Crystal & Space group & Case & Functional & Average nearest-neighbor distance ⟨d$_{NN}$⟩ [angstrom] & Slab thickness between the outermost nuclei [angstrom] & Minimum interatomic distance [angstrom] \\
\hline
TiNbN$_2$(11$\bar{2}$0) slab & P$\bar{6}$m2 & 5.8 Å thick film & PBEsol & 2.032 & 4.218 & 1.942 \\